Computed values

Calculations on Be<sub>6</sub>CdHgS<sub>8</sub> (F-43m, No. 216) with r²SCAN yield a ΔE<sub>f</sub> of -0.94 eV/atom. With PBEsol, we obtain for HfTiZr<sub>4</sub>Si<sub>4</sub> (P4/m, No. 83) a ΔE<sub>f</sub> of -0.93 eV/atom. With mBEEF, we obtain for Rh<sub>3</sub>Te<sub>2</sub> (R32, No. 155) a ΔE<sub>f</sub> of -0.38 eV/atom. Calculations on Zr<sub>2</sub>HfRh<sub>3</sub> (Immm, No. 71) with BEEF-vdW (remark: doubtful: it includes the strain energy of another functional's geometry) yield a ΔE<sub>f</sub> of -0.84 eV/atom. Calculations on IrNTe (P2<sub>1</sub>/c, No. 14) with PBEsol (remark: doubtful: two programs disagree under PBEsol) yield a ΔE<sub>f</sub> of 0.26 eV/atom. Calculations on NaLi<sub>2</sub>Rh<sub>3</sub>S<sub>6</sub> (R-3, No. 148) with optB88-vdW (remark: doubtful: it includes the strain energy of another functional's geometry) yield a ΔE<sub>f</sub> of -0.94 eV/atom. Calculations on rubidium hexafluoroplatinate(IV) (P-3m1, No. 164) with PET-MAD-S 1.6 (machine-learned potential) yield a ΔE<sub>f</sub> of -2.42 eV/atom. Calculations on CaSn<sub>2</sub>Te<sub>3</sub> (P-3m1, No. 164) with PBEsol yield a ΔE<sub>f</sub> of -0.70 eV/atom. With optPBE-vdW, we obtain for Hf<sub>2</sub>PtNi<sub>3</sub>Al<sub>2</sub> (P3m1, No. 156) (remark: doubtful: it includes the strain energy of another functional's geometry) a ΔE<sub>f</sub> of -0.77 eV/atom. With RPA@r²SCAN, we obtain for La2SeH4 (R-3m) (remark: doubtful: it includes the strain energy of another functional's geometry) a ΔE<sub>f</sub> of -1.08 eV/atom. With r²SCAN, we obtain for Nb<sub>2</sub>Ru<sub>5</sub>Ni (Pmmm, No. 47) a ΔE<sub>f</sub> of -0.20 eV/atom. Calculations on LuAu<sub>4</sub> (C2/m, No. 12) with PBEsol yield a ΔE<sub>f</sub> of -0.60 eV/atom. With PBEsol, we obtain for Ta<sub>3</sub>Co<sub>4</sub>Ge<sub>4</sub> (Immm, No. 71) a ΔE<sub>f</sub> of -0.37 eV/atom. With WC, we obtain for PdCu4Ag (F-43m) (remark: doubtful: it includes the strain energy of another functional's geometry) a ΔE<sub>f</sub> of 0.01 eV/atom. With MS-PBEl, we obtain for Ti<sub>4</sub>ZrFe<sub>5</sub> (P4/mmm, No. 123) (remark: doubtful: it includes the strain energy of another functional's geometry) a ΔE<sub>f</sub> of -0.38 eV/atom. With PET-OMAD-S (machine-learned potential), we obtain for ZnIrBr<sub>6</sub> (P3, No. 143) a ΔE<sub>f</sub> of -0.51 eV/atom. Calculations on Ag<sub>8</sub>In (I4/mmm, No. 139) with PBEsol yield a ΔE<sub>f</sub> of -0.03 eV/atom. With PET-OMat-S (machine-learned potential), we obtain for CaTlInPbI<sub>6</sub> (R3, No. 146) a ΔE<sub>f</sub> of -1.02 eV/atom. Calculations on Au<sub>7</sub>Ge (Fm-3m, No. 225) with PBEsol yield a ΔE<sub>f</sub> of 0.03 eV/atom. Calculations on TiMoCo3Ga3 (P-4m2) with r²SCAN yield a ΔE<sub>f</sub> of -0.10 eV/atom. With MACE-MPA-0 (machine-learned potential), we obtain for Fe<sub>3</sub>RhPt<sub>2</sub> (P3m1, No. 156) a ΔE<sub>f</sub> of 0.02 eV/atom. With PBEsol, we obtain for Mn<sub>2</sub>Rh<sub>3</sub>Ge (P-3m1, No. 164) a ΔE<sub>f</sub> of -0.34 eV/atom. Calculations on Cs<sub>4</sub>Au<sub>2</sub>PBi (Amm2, No. 38) with TPSS yield a ΔE<sub>f</sub> of -0.41 eV/atom. With MACE-MPA-0 (machine-learned potential), we obtain for Fe7InAl4 (P-3m1) a ΔE<sub>f</sub> of -0.15 eV/atom.